Computed values

crystal, space group, case, functional, share of the lattice thermal conductivity that is tunnelling between modes at 300 K by the Boltzmann equation in a learned potential [%], share of the heat-carrying phonons' scattering that is by four-phonon collisions at 300 K by the Boltzmann equation in a learned potential [%], free path beyond which half of the heat is carried at 300 K by the Boltzmann equation in a learned potential [nm], lattice thermal conductivity along a at 300 K by the Boltzmann equation in a learned potential [W/(m K)], lattice thermal conductivity along b at 300 K by the Boltzmann equation in a learned potential [W/(m K)], lattice thermal conductivity along c at 300 K by the Boltzmann equation in a learned potential [W/(m K)], expt.
HfO2 (hafnium(IV) oxide), "P2_1/c, #14", "temperature: 300, grain: 20", "Boltzmann equation in PET-MAD, on a structure that the potential relaxed and DFT didn't", 3.00, 3.0, 36.3, 12.61, 13.13, 10.95, "HfO2 (monoclinic, P21/c): thermal conductivity 1.14 W/(m K); HfO2 (phase not stated): thermal conductivity 1.73 W/(m K) (ceramic, density 9.0 g/cm3)"
MgTiWFeCoAs3, "P3m1, #156", temperature: 300, "Boltzmann equation in PET-MAD, on a structure that the potential relaxed and DFT didn't", 1.98, 3.7, 30.6, 9.53, 9.53, 3.05, -
Dy2O2S (dysprosium oxysulfide), "P6_3/mmc, #194", temperature: 300, "Boltzmann equation in PET-OMat, on a structure that the potential relaxed and DFT didn't", 1.00, 5.0, 45.3, 14.19, 14.19, 8.11, -
Ag2HgSiTe4, "Pmn2_1, #31", temperature: 300, "Boltzmann equation in PET-MAD, on a structure that the potential relaxed and DFT didn't", 13.00, 21.0, 58.7, 0.71, 0.56, 0.76, -
NaAg3Sn4Ge3Si3As12, "R3, #146", temperature: 300, "Boltzmann equation in PET-MAD, on a structure that the potential relaxed and DFT didn't", 18.88, 11.8, 28.0, 0.96, 0.96, 0.78, -
Cs3BaBiZrTe3, P21/c, temperature: 300, "Boltzmann equation in PET-MAD, on a structure that the potential relaxed and DFT didn't", 40.43, 10.7, 10.7, 0.24, 0.27, 0.22, -
Co4Sn3Ge3Te6, "R-3, #148", temperature: 300, "Boltzmann equation in PET-MAD, on a structure that the potential relaxed and DFT didn't", 6.33, 4.8, 80.2, 2.80, 2.80, 3.38, -
Mg3Cd2ZnAs4, "Pbca, #61", temperature: 300, "Boltzmann equation in PET-MAD, on a structure that the potential relaxed and DFT didn't", 34.96, 9.3, 41.5, 0.74, 0.78, 0.84, -
LuCuSe2, P3m1, temperature: 300, "Boltzmann equation in PET-MAD, on a structure that the potential relaxed and DFT didn't", 2.54, 11.8, 62.1, 3.98, 3.98, 2.70, -
Ag2NiMnO4, P2/m, temperature: 300, "Boltzmann equation in PET-OMat, on a structure that the potential relaxed and DFT didn't", 1.00, 14.9, 37.8, 13.90, 16.16, 21.96, -
NaCuO2, Pnnm, temperature: 300, "Boltzmann equation in PET-MAD, on a structure that the potential relaxed and DFT didn't", 2.25, 9.8, 15.0, 4.23, 5.31, 28.61, -
YOF (yttrium oxide fluoride), "I-4, #82", temperature: 300, "Boltzmann equation in PET-MAD, on a structure that the potential relaxed and DFT didn't", 59.35, 13.7, 13.0, 1.77, 1.77, 1.29, -
ZnB12C2, "Imma, #74", temperature: 300, "Boltzmann equation in PET-MAD, on a structure that the potential relaxed and DFT didn't", 3.10, 3.0, 25.3, 22.36, 11.38, 27.33, -
HfW6O14, "P3, #143", "temperature: 300, grain: 50", "Boltzmann equation in PET-MAD, on a structure that the potential relaxed and DFT didn't", 1.18, 2.1, 139.6, 17.71, 17.71, 15.88, -
ZrRhBi, "P6_3mc, #186", temperature: 300, "Boltzmann equation in PET-MAD, on a structure that the potential relaxed and DFT didn't", 2.00, 5.0, 40.5, 4.83, 4.83, 3.48, -
Ca2PtO4, Pbam, temperature: 300, "Boltzmann equation in PET-MAD, on a structure that the potential relaxed and DFT didn't", 1.81, 7.0, 42.0, 7.81, 11.49, 28.65, -
TiPdPb, F-43m, temperature: 300, "Boltzmann equation in PET-MAD, on a structure that the potential relaxed and DFT didn't", 0.00, 14.0, 187.9, 10.71, 10.71, 10.71, -
CdInPS, P3m1, temperature: 300, "Boltzmann equation in PET-MAD, on a structure that the potential relaxed and DFT didn't", 0.57, 20.1, 151.2, 15.80, 15.80, 10.95, -
ZnO (zinc monoxide), "P6_3mc, #186", temperature: 300, "Boltzmann equation in PET-MAD, on a structure that the potential relaxed and DFT didn't", 0.67, 12.0, 90.4, 42.81, 42.81, 38.45, "ZnO (wurtzite, P63mc): thermal conductivity 60 W/(m K) (in the basal plane), thermal conductivity 69 W/(m K) (along c)"
NaBe6Al4SbO15, "R3m, #160", "temperature: 300, grain: 20", "Boltzmann equation in PET-MAD, on a structure that the potential relaxed and DFT didn't", 4.61, 4.1, 78.0, 13.93, 13.93, 10.55, -
NiAs2O6, P-31m, temperature: 300, "Boltzmann equation in PET-OMat, on a structure that the potential relaxed and DFT didn't", 1.78, 4.9, 36.7, 18.99, 18.99, 11.04, -
AgCrVO3F3, P212121, temperature: 300, "Boltzmann equation in PET-OMat, on a structure that the potential relaxed and DFT didn't", 52.15, 11.6, 1.3, 0.99, 1.12, 0.85, -
AgCuIn2Te4, I-4, temperature: 300, "Boltzmann equation in PET-MAD, on a structure that the potential relaxed and DFT didn't", 2.27, 20.2, 114.1, 3.51, 3.51, 3.49, -
Cu2ZnSiS4, I-42m, temperature: 300, "Boltzmann equation in PET-MAD, on a structure that the potential relaxed and DFT didn't", 2.88, 17.8, 117.4, 5.05, 5.05, 4.76, -
BaCaAl2V2Si2O12, "P-1, #2", temperature: 300, "Boltzmann equation in PET-OMat, on a structure that the potential relaxed and DFT didn't", 26.86, 8.8, 2.5, 3.41, 3.31, 0.66, -
BaCd2Sb2, P-3m1, temperature: 300, "Boltzmann equation in PET-MAD, on a structure that the potential relaxed and DFT didn't", 3.87, 10.0, 34.6, 2.55, 2.55, 1.61, -
LiScF4 (lithium scandium tetrafluoride), "P2/c, #13", temperature: 300, "Boltzmann equation in PET-MAD, on a structure that the potential relaxed and DFT didn't", 24.00, 10.0, 3.0, 2.44, 2.39, 2.76, -
Cu2AuVSe4, "P3_1, #144", temperature: 300, "Boltzmann equation in PET-MAD, on a structure that the potential relaxed and DFT didn't", 13.92, 23.6, 60.8, 0.70, 0.70, 1.04, -
Cu2MgZrO4, "P2/m, #10", temperature: 300, "Boltzmann equation in PET-MAD, on a structure that the potential relaxed and DFT didn't", 4.00, 14.0, 18.6, 4.69, 6.62, 10.00, -
Tl2Ni2O7, Fd-3m, temperature: 300, "Boltzmann equation in PET-MAD, on a structure that the potential relaxed and DFT didn't", 7.31, 7.4, 59.4, 8.28, 8.28, 8.28, -
ZnPtTeO6, "P4_2nm, #102", temperature: 300, "Boltzmann equation in PET-MAD, on a structure that the potential relaxed and DFT didn't", 4.69, 11.0, 39.9, 10.86, 10.86, 13.26, -
Cs4RbSiBiAs2, P21/m, temperature: 300, "Boltzmann equation in PET-MAD, on a structure that the potential relaxed and DFT didn't", 38.18, 22.0, 3.6, 0.20, 0.33, 0.19, -